Relaxed structures from a DFT study of these cases:
- an As vacancy with added F near the interface of Al2O3 on In-terminated InAs(001)
- an As vacancy near the interface of Al2O3 on In-terminated InAs(001)

They can include metastable forms and reference structures, such as a clean host or a free molecule. Learned potentials proposed many of the starting structures, and made any amorphous part.

A periodic cell (Al62As39FH2In48O104, charge +1, net moment 1 μB), relaxed in r2SCAN:
256
Lattice="12.2171 0 0 0 12.2171 0 -0.1269 -0.2775 28.9809" pbc="T T T"
O 8.166 8.045 0.031
In 2.676 0.242 0.324
In 11.903 9.213 0.414
In 6.179 3.011 0.547
In 6.3 8.775 0.526
In 8.974 6.16 0.625
In 9.099 12.028 0.661
As 1.35 4.286 1.398
As 4.401 7.385 1.642
As 4.399 1.572 1.846
As 1.424 10.672 1.785
As 10.72 1.456 1.9
As 10.647 7.576 2.039
As 7.382 10.659 2.01
As 7.501 4.621 2.118
In 0.083 5.946 3.212
In 2.986 9.064 3.211
In 2.845 3.125 3.293
In 5.885 0.032 3.449
In 9.162 3.057 3.398
In 9.053 9.142 3.434
In -0.004 12.177 3.45
In 5.874 6.119 3.479
As 1.473 7.574 4.818
As 7.549 1.528 4.878
As 1.463 1.557 4.931
As 4.368 4.556 4.945
As 10.691 4.604 4.891
As 7.479 7.649 4.935
As 4.404 10.616 4.886
As 10.596 10.684 4.929
In 2.942 -0.019 6.437
In 9.042 -0.006 6.438
In 6.006 3.057 6.398
In 9.083 6.136 6.394
In 12.126 9.095 6.379
In 12.126 3.054 6.454
In 2.941 6.146 6.48
In 5.997 9.187 6.461
As 4.497 1.517 7.946
As 7.521 4.622 7.92
As 1.393 10.661 7.941
As 10.574 1.528 7.953
As 1.393 4.626 7.987
As 4.503 7.653 8.007
As 10.547 7.686 7.993
As 7.506 10.719 8.008
In 2.965 3.088 9.431
In 9.062 3.11 9.424
In 5.976 0.016 9.543
In 12.09 -0.015 9.471
In 6.043 6.131 9.536
In 12.061 6.133 9.511
In 2.985 9.222 9.483
In 9.034 9.235 9.578
As 1.414 1.56 10.932
As 7.505 1.642 10.989
As 4.465 4.581 11.02
As 10.557 4.557 11.028
As 1.42 7.704 10.952
As 7.517 7.679 11.126
As 4.427 10.755 11.113
As 10.505 10.867 11.14
In 2.861 6.104 12.469
In 12.137 9.263 12.454
In 2.923 0.196 12.565
In 11.943 2.838 12.552
In 5.962 3.048 12.576
In 9.104 6.113 12.574
In 8.887 0.22 12.685
In 5.95 9.211 12.654
As 10.891 7.529 13.901
As 1.473 4.372 13.953
As 7.484 4.579 14.088
As 4.29 7.641 14.058
As 1.196 10.998 14.054
As 4.512 1.498 14.238
As 7.453 10.83 14.161
F 9.437 1.567 14.333
H 7.814 7.704 14.969
In 9.088 8.997 15.065
In 2.838 9.473 15.356
In 0.108 5.925 15.471
In 3.301 3.404 15.561
In 5.91 6.107 15.561
In 8.524 2.943 15.857
In 5.789 12.026 15.885
O 10.988 9.774 16.199
O 4.607 10.042 16.316
O 7.117 1.502 16.423
In 0.012 11.445 16.403
O 4.126 5.146 16.471
O 10.925 5.2 16.679
O 1.548 6.686 16.919
O 6.301 7.628 16.937
O 1.962 -0.137 17.345
O 8.162 4.73 17.272
O 9.321 7.568 17.349
O 2.704 2.634 17.428
O 1.508 9.507 17.373
O 8.571 9.798 17.396
Al 9.554 5.825 17.456
Al 4.994 8.739 17.474
O 12 1.184 17.602
Al 3.103 6.024 17.624
O 9.584 2.621 17.683
Al 10.376 9.107 17.718
Al 7.682 8.286 17.836
Al 1.5 1.431 17.961
Al 1.025 7.948 18.045
O 5.613 0.146 18.111
Al 7.031 1.244 18.158
O 3.868 7.551 18.183
Al 2.12 10.761 18.472
O 6.189 9.537 18.551
Al 10.872 2.03 18.721
Al 8.567 3.695 18.734
O 11.611 8.222 18.704
O 10.553 10.706 18.688
Al 8.765 10.968 18.712
O 8.299 0.342 18.84
O 3.688 10.297 18.941
O 7.02 2.808 18.974
O 2.585 4.921 18.979
Al 3.04 3.206 19.111
Al 5.255 10.982 19.104
O 9.523 5.463 19.254
O 7.579 7.489 19.439
O 5.514 5.063 19.46
O 11.861 3.296 19.605
O 1.761 7.505 19.559
O 1.824 1.979 19.654
O 0.983 11.33 19.821
O 8.219 9.989 20.031
O 4.386 2.603 20.112
Al 5.92 3.54 20.144
Al 6.221 6.468 20.055
Al 3.463 7.894 20.118
Al 11.373 11.371 20.076
O 10.842 0.854 20.178
O 9.495 3.163 20.203
O 12.1 5.905 20.19
Al 10.81 4.621 20.314
Al 1.686 5.723 20.378
Al 11.583 7.604 20.447
O 5.253 7.886 20.41
Al 6.684 9.05 20.386
Al 8.917 6.509 20.704
O 5.705 10.618 20.827
O 9.874 7.986 20.904
Al 0.693 2.673 20.977
O 3.017 9.265 21.24
O 3.103 6.468 21.259
O 3.498 -0.115 21.434
Al 10.041 1.985 21.384
O 7.353 6.043 21.352
O 10.704 10.452 21.445
Al 1.738 11.982 21.372
O 1.533 4.202 21.499
Al 9.052 9.59 21.529
Al 4.319 1.516 21.599
O 6.041 0.975 21.677
O 6.76 3.518 21.686
O 10.021 5.421 21.726
O 0.226 8.09 21.882
O 1.115 1.229 22.04
Al 4.178 10.398 22.005
O 7.434 8.725 22.065
O 11.422 2.697 22.228
Al 1.619 9.123 22.321
Al 6.706 11.638 22.31
O 0.925 10.782 22.37
O 8.407 11.079 22.433
O 8.832 1.59 22.547
Al 7.094 2.087 22.684
Al 7.017 5.107 22.793
Al 3.964 6.404 22.783
O 3.877 2.554 22.894
O 5.192 5.119 22.913
Al 11.506 10.739 23.022
O 4.81 7.88 23.147
O 5.466 10.827 23.215
Al 1.343 4.587 23.262
O 10.941 0.181 23.439
O -0.04 5.617 23.43
Al 0.083 1.556 23.492
O 8.472 4.4 23.543
Al 10.253 5.229 23.523
Al 6.508 8.108 23.476
Al 9.036 0.072 23.642
O 3.112 10.39 23.58
Al -0.065 7.474 23.729
O 1.745 8.214 23.785
O 7.19 0.485 23.869
Al 4.753 3.678 23.856
O 2.742 5.565 23.902
O 7.127 6.549 24.07
O 11.489 9.363 24.089
O 6.342 2.827 24.196
O 0.99 3.105 24.169
O 10.314 6.891 24.218
Al 4.349 11.29 24.459
O 4.54 0.684 25.044
O 6.569 9.055 25.037
Al 2.692 9.182 24.964
O 0.768 0.846 25.134
Al 8.356 3.642 25.134
O 9.02 11.248 25.123
O 10.12 4.144 25.215
Al 6.488 1.261 25.373
O 4.475 4.545 25.468
Al 3.325 5.949 25.591
O 0.242 7.528 25.615
Al 7.498 10.468 25.605
O 3.569 7.739 25.692
Al 1.317 2.451 25.787
Al 11.983 9.317 25.822
O 4.22 10.152 25.802
O 8.185 2.011 25.875
Al 7.271 6.384 25.85
O 1.455 10.132 25.913
Al 10.436 6.975 25.968
O 7.246 4.603 26.183
Al 5.171 8.429 26.23
O 6.438 11.741 26.273
O 11.44 10.952 26.387
Al 0.742 11.771 26.361
O 8.737 7.055 26.533
Al 4.093 1.401 26.601
O 2.793 2.448 26.609
O 5.639 2.257 26.731
Al 5.613 4.06 26.731
O 5.834 6.879 26.674
Al 10.934 4.055 26.762
O 10.607 8.566 26.797
O 0.195 3.128 26.932
Al 9.776 10.939 26.876
O 2.245 5.698 26.983
O 11.365 5.752 27.003
Al 0.718 6.647 27.105
O 8.253 9.925 27.065
Al 5.086 10.982 27.148
Al 8.758 1.783 27.56
O 4.015 0.002 27.732
O 9.543 0.23 27.717
Al 9.012 8.511 27.727
O 10.065 2.936 27.832
O 5.42 9.401 27.787
O 0.991 0.403 27.929
H 9.177 5.047 28.167
O 4.984 4.28 28.365
O 0.862 7.751 28.393
In 11.919 2.059 28.734
O 10.039 9.993 28.734
O 7.603 1.58 28.849
In 3.153 5.222 28.942

A periodic cell (Al62As39FH2In48O104, charge +1, net moment 1 μB), relaxed in r2SCAN:
256
Lattice="12.2171 0 0 0 12.2171 0 -0.1269 -0.2775 28.9809" pbc="T T T"
In 2.669 0.2 0.313
In 6.308 8.739 0.499
In 11.967 9.061 0.487
In 6.159 3.017 0.574
In 8.966 6.137 0.564
In 9.229 11.855 0.634
As 1.379 4.221 1.415
As 4.437 7.335 1.648
As 4.414 1.51 1.839
As 1.468 10.603 1.786
As 10.743 1.38 1.876
As 7.41 10.611 1.988
As 7.544 4.589 2.116
As 10.657 7.44 2.063
In 0.107 5.845 3.234
In 3.033 9.007 3.22
In 2.882 3.055 3.299
In 5.918 -0.026 3.427
In 9.181 2.979 3.37
In 9.077 9.067 3.394
In 0.034 12.113 3.434
In 5.92 6.067 3.485
As 1.518 7.494 4.812
As 7.587 1.45 4.87
As 1.51 1.474 4.928
As 4.421 4.482 4.941
As 10.726 4.491 4.895
As 7.541 7.578 4.938
As 4.466 10.548 4.888
As 10.643 10.594 4.899
In -0.025 2.978 6.449
In 6.057 2.978 6.397
In 9.136 6.04 6.386
In 12.184 9.028 6.367
In 3.002 12.126 6.431
In 9.091 12.113 6.408
In 3.003 6.078 6.474
In 6.062 9.112 6.455
As 10.635 1.437 7.917
As 7.585 4.523 7.927
As 1.473 10.577 7.937
As 4.563 1.43 7.957
As 1.474 4.531 7.984
As 4.593 7.558 7.996
As 10.617 7.589 7.975
As 7.576 10.631 8.003
In 12.151 -0.085 9.426
In 3.072 3.028 9.446
In 9.105 2.96 9.405
In 6.098 6.012 9.548
In 12.17 6.08 9.484
In 3.095 9.143 9.466
In 6.048 -0.085 9.551
In 9.089 9.113 9.56
As 1.564 1.409 10.939
As 1.59 7.574 10.931
As 7.54 1.562 11.01
As 10.591 4.496 10.978
As 4.528 4.507 11.095
As 7.582 7.55 11.121
As 4.507 10.662 11.127
As 10.624 10.734 11.054
In 0.246 3.214 12.221
In 0.157 9.239 12.35
In 8.956 0.002 12.528
In 9.195 6.049 12.622
In 3.017 6.099 12.612
In 3.091 0.111 12.697
In 5.99 2.934 12.663
In 5.925 8.996 12.652
As 11.08 7.497 13.738
As 7.612 10.556 13.988
As 1.274 10.936 14.023
F 9.673 1.442 14.071
As 1.569 4.37 14.135
As 7.548 4.527 14.124
As 4.447 7.502 14.311
As 4.756 1.312 14.392
In 9.329 8.895 15.056
H 8.297 7.451 15.321
In 2.893 9.489 15.398
In 0.106 6.007 15.525
In 8.705 2.696 15.566
In 3.448 3.221 15.637
In 11.782 11.866 16.049
In 6.23 5.868 16.062
In 6.374 11.545 16.081
O 10.937 9.817 16.235
O 7.349 1.316 16.304
O 4.667 10.069 16.398
O 4.236 4.997 16.597
O 10.777 5.749 16.739
O 1.624 6.647 16.943
O 6.438 7.784 16.921
O 1.477 -0.042 17.194
O 7.989 10.322 17.249
O 2.511 2.611 17.418
O 7.87 5.293 17.382
Al 4.995 8.651 17.415
O 1.796 9.463 17.421
O 9.414 3.02 17.515
Al 9.376 6.265 17.519
O 11.645 1.414 17.646
Al 3.161 5.936 17.672
O 9.283 8.054 17.674
Al 10.624 9.224 17.832
Al 1.152 1.524 17.938
Al 7.59 8.684 17.981
Al 7.256 1.385 18.059
Al 1.207 7.956 18.073
O 6.089 0.07 18.23
O 3.934 7.481 18.205
Al 1.953 10.97 18.354
Al 8.402 4.009 18.609
Al 8.672 11.196 18.625
O 8.759 0.708 18.666
O 5.897 9.52 18.679
O 10.407 10.742 18.73
Al 10.388 2.044 18.75
O 6.927 2.945 18.802
O 11.819 8.352 18.766
O 2.558 4.867 19.012
O 3.503 11.141 18.999
Al 2.903 3.127 19.101
Al 5.177 11.118 19.123
O 9.44 5.591 19.24
O 5.484 5.12 19.454
O 7.468 7.623 19.485
O 1.649 1.966 19.643
O 11.688 3.34 19.64
O 1.837 7.411 19.587
O 0.829 11.406 19.786
O 8.09 10.091 19.888
O 4.296 2.605 20.088
O 9.329 3.182 20.05
Al 5.835 3.555 20.084
Al 6.194 6.511 20.077
Al 11.261 11.475 20.094
Al 10.761 4.732 20.235
O 12.069 5.974 20.168
O 10.755 0.937 20.297
Al 3.445 7.807 20.252
Al 1.654 5.688 20.395
Al 6.539 9.097 20.43
Al 11.592 7.675 20.463
O 5.189 7.859 20.565
Al 8.878 6.606 20.727
O 9.852 8.076 20.837
O 5.607 10.681 20.853
Al 0.527 2.694 20.956
O 2.989 9.304 21.191
Al 1.638 -0.162 21.305
Al 9.943 2.146 21.376
O 7.336 6.077 21.354
O 3.055 6.41 21.355
Al 8.973 9.686 21.416
O 10.629 10.495 21.449
O 1.456 4.18 21.488
O 3.384 -0.037 21.574
Al 4.223 1.57 21.623
O 6.699 3.542 21.621
O 5.941 1.019 21.66
O 9.986 5.471 21.691
O 0.222 8.144 21.896
O 0.978 1.269 22.024
O 7.397 8.796 22.05
Al 4.084 10.491 21.985
O 11.302 2.787 22.297
O 0.874 10.829 22.342
O 8.305 11.181 22.282
Al 6.591 11.684 22.303
Al 1.619 9.193 22.356
O 8.744 1.669 22.512
Al 7.007 2.126 22.649
Al 7.006 5.123 22.784
O 3.817 2.624 22.914
O 5.194 5.137 22.946
Al 3.941 6.393 22.857
Al 11.463 10.75 23.019
O 5.385 10.836 23.222
Al 1.327 4.56 23.254
O 4.778 7.862 23.252
O 10.863 0.194 23.441
O -0.04 5.62 23.395
Al 8.963 0.128 23.513
Al -0.012 1.581 23.492
O 8.464 4.396 23.509
Al 10.265 5.221 23.493
Al 6.49 8.115 23.471
O 3.03 10.355 23.58
Al -0.05 7.466 23.73
O 7.121 0.515 23.823
O 1.749 8.191 23.77
Al 4.723 3.71 23.885
O 2.724 5.52 23.944
O 7.154 6.571 24.054
O 11.491 9.374 24.105
O 6.314 2.852 24.18
O 0.94 3.098 24.175
O 10.332 6.877 24.225
Al 4.259 11.281 24.456
O 4.501 0.665 25.044
O 6.554 9.045 25.038
Al 2.661 9.139 24.989
O 8.925 11.279 24.978
O 0.714 0.831 25.131
Al 8.345 3.634 25.104
O 10.108 4.122 25.195
Al 6.465 1.265 25.354
O 4.472 4.547 25.5
Al 3.3 5.918 25.627
O 0.285 7.507 25.616
Al 7.46 10.444 25.596
O 3.527 7.711 25.749
Al 1.291 2.43 25.776
Al 7.29 6.402 25.842
Al 11.974 9.287 25.841
O 4.186 10.132 25.795
O 8.17 2.001 25.86
O 1.43 10.111 25.947
Al 10.43 6.954 25.98
O 7.252 4.609 26.161
Al 5.151 8.405 26.22
O 6.432 11.729 26.263
O 11.396 10.943 26.355
Al 0.716 11.758 26.358
O 8.743 7.102 26.52
Al 4.075 1.398 26.598
O 2.762 2.424 26.605
Al 9.715 11.135 26.593
O 5.618 2.257 26.699
Al 10.917 4.027 26.746
Al 5.629 4.062 26.74
O 5.837 6.868 26.66
O 0.177 3.101 26.931
O 10.701 8.494 26.877
O 2.226 5.628 27
O 11.357 5.718 26.989
O 8.396 9.972 26.995
Al 0.714 6.6 27.107
Al 5.071 10.973 27.128
Al 8.726 1.796 27.57
O 4.004 -0.01 27.722
O 9.522 0.226 27.697
O 10.057 2.923 27.837
Al 9.106 8.573 27.78
O 5.453 9.398 27.758
O 0.97 0.365 27.932
H 9.106 5.028 28.092
O 4.986 4.271 28.372
O 0.929 7.609 28.463
In 11.925 2.052 28.737
O 7.556 1.625 28.819
O 10.051 9.784 28.943
In 3.137 5.209 28.953
O 8.047 7.756 28.976

A periodic cell (Al62As39FH2In48O104), relaxed in r2SCAN:
256
Lattice="12.2171 0 0 0 12.2171 0 -0.1269 -0.2775 28.9809" pbc="T T T"
O 8.163 8.019 0.019
In 2.677 0.219 0.329
In 11.902 9.199 0.428
In 6.295 8.768 0.486
In 6.185 2.999 0.574
In 8.98 6.144 0.633
In 9.107 12.001 0.666
As 1.362 4.258 1.41
As 4.419 7.367 1.636
As 4.408 1.543 1.849
As 1.436 10.649 1.794
As 10.727 1.427 1.91
As 10.656 7.555 2.049
As 7.386 10.63 1.999
As 7.521 4.604 2.132
In 0.098 5.924 3.225
In 3.007 9.043 3.22
In 2.859 3.096 3.308
In 9.175 3.032 3.417
In 9.063 9.128 3.443
In 5.911 0.012 3.453
In 5.894 6.109 3.487
In 0.018 12.156 3.467
As 1.5 7.545 4.821
As 7.565 1.506 4.896
As 4.391 4.532 4.943
As 10.718 4.568 4.9
As 7.506 7.629 4.944
As 4.44 10.591 4.885
As 10.617 10.663 4.938
As 1.493 1.525 4.951
In 6.015 3.035 6.424
In 9.114 6.108 6.402
In 12.157 9.073 6.388
In 3.001 -0.041 6.458
In 9.087 -0.009 6.466
In 12.147 3.018 6.479
In 2.973 6.119 6.493
In 6.035 9.175 6.476
As 7.531 4.616 7.92
As 1.459 10.621 7.931
As 4.54 1.486 7.995
As 10.602 1.52 7.997
As 1.437 4.583 7.989
As 4.544 7.628 8.006
As 10.589 7.648 7.988
As 7.541 10.714 8.011
In 12.164 -0.062 9.464
In 2.983 3.049 9.48
In 9.024 3.096 9.461
In 12.11 6.095 9.51
In 3.044 9.191 9.505
In 6.077 0.026 9.615
In 6.064 6.113 9.567
In 9.079 9.22 9.562
As 1.513 7.614 10.944
As 1.426 1.536 10.978
As 10.582 4.555 11.012
As 7.669 1.541 11.094
As 4.515 4.529 11.054
As 7.541 7.7 11.118
As 4.475 10.747 11.123
As 10.612 10.774 11.086
In 0.057 9.226 12.407
In 11.718 2.628 12.503
In 2.878 6.006 12.536
In 9.204 6.201 12.537
In 2.931 0.124 12.607
In 6.037 2.963 12.565
In 6.015 9.248 12.703
In 9.638 0.509 12.756
As 1.315 4.26 13.935
As 10.916 7.628 13.915
As 7.711 11.041 13.88
As 7.509 4.671 13.992
As 4.292 7.632 14.091
As 1.207 10.957 14.067
As 4.53 1.52 14.258
F 10.398 0.421 15.031
In 9.171 9.239 15.056
H 7.917 7.972 15.155
In 0.009 5.908 15.447
In 2.815 9.502 15.441
In 3.168 3.351 15.558
In 5.855 6.021 15.589
In 6.24 0.038 15.685
In 8.665 3.442 15.937
O 10.982 9.841 16.249
In 11.88 11.742 16.2
O 7.388 1.753 16.313
O 10.57 5.186 16.404
O 4.566 9.933 16.399
O 4.056 5.078 16.481
O 1.471 6.619 16.948
O 6.357 7.538 16.945
O 1.596 -0.076 17.207
O 2.518 2.605 17.423
O 7.974 4.952 17.393
Al 5.012 8.591 17.407
O 8.521 9.895 17.389
Al 9.468 5.925 17.492
O 9.37 7.66 17.478
O 1.724 9.45 17.468
Al 3.044 5.963 17.643
O 11.723 1.243 17.674
O 9.514 2.932 17.76
Al 7.691 8.346 17.815
Al 10.423 9.155 17.77
O 6.221 0.028 17.989
Al 7.397 1.375 18.025
Al 1.23 1.469 17.973
Al 1.087 7.947 18.071
O 3.871 7.475 18.207
Al 2.043 10.926 18.384
O 6.073 9.472 18.546
O 8.849 0.588 18.609
O 11.682 8.254 18.716
Al 8.789 11.08 18.669
Al 10.507 1.905 18.815
O 10.533 10.677 18.772
Al 8.469 3.878 18.854
O 3.628 11.101 18.943
Al 5.315 11.069 18.931
O 7.022 2.8 18.989
O 2.555 4.856 19.003
Al 2.947 3.124 19.099
O 9.505 5.483 19.281
O 7.567 7.557 19.447
O 5.542 5.053 19.468
O 1.781 7.395 19.57
O 1.715 1.941 19.667
O 11.724 3.244 19.669
O 0.922 11.394 19.804
Al 6.234 6.479 20.035
O 8.137 10.154 19.999
O 4.329 2.573 20.093
Al 5.871 3.504 20.136
Al 11.349 11.388 20.134
O 12.067 5.901 20.195
Al 3.458 7.784 20.158
O 9.385 3.156 20.283
Al 10.781 4.621 20.342
Al 6.624 9.092 20.342
O 10.797 0.848 20.358
Al 1.656 5.675 20.394
Al 11.597 7.626 20.443
O 5.234 7.858 20.447
Al 8.915 6.569 20.728
O 5.663 10.667 20.736
O 9.87 8.043 20.858
Al 0.597 2.661 20.989
O 3.008 9.278 21.119
Al 1.691 -0.177 21.333
O 7.36 6.041 21.333
O 3.09 6.402 21.302
O 3.436 -0.065 21.543
Al 10.007 2.033 21.493
O 1.483 4.171 21.509
Al 9.01 9.651 21.476
O 10.669 10.451 21.485
Al 4.285 1.526 21.616
O 6.013 0.983 21.681
O 6.719 3.511 21.683
O 10.004 5.461 21.738
O 0.249 8.121 21.866
Al 4.149 10.46 21.862
O 7.409 8.757 22.014
O 1.048 1.252 22.065
O 11.369 2.751 22.339
Al 1.664 9.171 22.326
O 0.901 10.81 22.335
Al 6.67 11.638 22.304
O 8.374 11.105 22.424
O 8.792 1.609 22.636
Al 7.054 2.087 22.694
Al 7.019 5.107 22.778
Al 3.958 6.375 22.819
O 3.857 2.581 22.899
O 5.205 5.114 22.948
Al 11.498 10.74 23.035
O 5.404 10.8 23.138
O 4.801 7.843 23.187
Al 1.334 4.562 23.272
O -0.036 5.615 23.423
Al 6.503 8.116 23.443
O 10.917 0.177 23.476
Al 0.051 1.562 23.533
O 8.464 4.385 23.537
Al 10.262 5.221 23.524
O 3.061 10.305 23.506
Al 9.008 0.062 23.664
Al -0.047 7.477 23.71
O 1.75 8.173 23.754
O 7.139 0.437 23.881
Al 4.745 3.677 23.875
O 2.739 5.525 23.926
O 7.157 6.564 24.037
O 11.513 9.357 24.093
O 6.32 2.799 24.208
O 0.985 3.102 24.207
O 10.321 6.885 24.211
Al 4.278 11.251 24.377
Al 2.68 9.135 24.948
O 4.488 0.623 25.028
O 6.567 9.063 25.005
Al 8.355 3.616 25.124
O 9.011 11.229 25.134
O 0.756 0.84 25.16
O 10.114 4.133 25.218
Al 6.473 1.227 25.377
O 4.469 4.522 25.491
Al 3.314 5.918 25.612
O 0.255 7.517 25.613
Al 7.486 10.46 25.613
O 3.546 7.707 25.705
O 4.204 10.121 25.735
Al 1.31 2.443 25.815
Al 7.277 6.365 25.818
Al 11.988 9.301 25.826
O 8.176 1.985 25.869
O 1.459 10.118 25.901
Al 10.441 6.961 25.957
O 7.24 4.582 26.165
Al 5.164 8.408 26.183
O 6.426 11.728 26.287
O 11.441 10.931 26.4
Al 0.741 11.754 26.373
O 8.74 7.026 26.519
Al 4.067 1.362 26.583
O 2.788 2.432 26.632
O 5.843 6.871 26.634
O 5.615 2.217 26.713
Al 5.618 4.02 26.733
Al 10.924 4.043 26.77
O 10.599 8.552 26.782
Al 9.775 10.906 26.886
O 0.19 3.124 26.958
O 2.239 5.672 27.005
O 11.365 5.741 26.997
Al 0.719 6.636 27.107
O 8.242 9.896 27.066
Al 5.047 10.955 27.096
Al 8.751 1.759 27.557
O 3.976 -0.04 27.707
O 9.528 0.202 27.718
Al 9.006 8.478 27.711
O 5.393 9.38 27.744
O 10.058 2.912 27.829
O 0.984 0.385 27.943
H 9.195 5.04 28.17
O 5.001 4.256 28.369
O 0.855 7.751 28.385
O 10.041 9.97 28.727
O 7.595 1.576 28.843
In 11.917 2.046 28.751
In 3.163 5.192 28.956
